Q: What does r2SCAN give for Bi24O39B2 [R3]?
A: The density ρ is 9.05 g cm⁻³, the signed distance to the hull of all other phases (positive above) is 18 meV per atom and the atomization energy per atom is 4.11 eV atom⁻¹.